Task: estimate the PBEsol ΔSCF on r²SCAN geometries result for the mean line of the regular Zr atoms 3 to 5.5 Å from the metal in the amorphous ZrO2 in a stack of metal-insulator-metal stack (amorphous ZrO<sub>2</sub>, TiN(001) electrodes, O excess of 5.2 atoms/nm²) (remark: one small model of the interface; the oxide's binding energies are probably too high).
Answer: difference of the Zr 3d binding energy from that of gaseous ZrF4 (the solid's counted from the Fermi level, and the gas's from the vacuum level) -9.11 eV